DFT results

With rev-vdW-DF2, we obtain for Be₂SnPbSb₄ in I4̄, no. 82 a V/N of 28.9 Å³/atom.
With r2SCAN, we obtain for HfNbTiN₃ in P312, no. 149 a mass per unit volume of 9.105 g/cm^3, a mean nearest-neighbour distance of 2.222 Å, a lattice parameter a of 5.234 Å, a c lattice constant of 5.555 Å and an average distance from the Ti site to its 6 nearest neighbors of 2.222 Å.
With LDA, we obtain for TlBiS2 in R-3m (at 2 GPa) (remark: doubtful: the gap is so narrow that the bands may be crossed or inverted) a calculated Eg^dir of 0.103 eV. In the lab, TlBiS2 (R-3m) at ambient pressure shows a band gap of 0.4 eV.
Calculations on RhAl₃ in Pmmn, no. 59 with r2SCAN yield a density of electronic states g(E) within roughly 0.2 eV on either side of the Fermi level of 0.109 states/eV per atom and an energy relative to the P63/mmc phase of 77.35 meV per atom.
Calculations on MgCdSeS in I4₁md, no. 109 with HSE06 yield a formation energy of -1.04 eV per atom.
Calculations on Pb₆CdTe₇ in I4/mmm, no. 139 with PET-OMAD-S (machine-learned potential) yield a wavenumber of the lowest-lying optical phonon at the Brillouin zone centre (negative if imaginary) of -34.36 cm-1.
Calculations on ZrNbP in I4/mmm, no. 139 with HSE06 yield a B0 of 180 GPa.
With r2SCAN, we obtain for Li₅H₄F in C2/m, no. 12 a formation energy of -1.00 eV per atom.
With PET-MAD-S 1.6+D3(BJ) (machine-learned potential), we obtain for Ra₂SrSe₃ in Immm, no. 71 a V/N of 36.3 Å³/atom.
Calculations on VPt in P4/mmm, no. 123 with PBEsol+SOC yield a density of electronic states g(E) within roughly 0.2 eV on either side of the Fermi level of 0.723 states/eV per atom and a mean Fermi speed of 4.385 10⁵ m/s.
Calculations on CuPt-ordered GaAlAs₂ (under an applied pressure of 1.5 GPa) with vdW-DF3-opt2 yield a V/N of 22.7 Å³/atom.
With HSE06, we obtain for In6Bi3Te2Se in C2/m a formation energy of -0.18 eV per atom.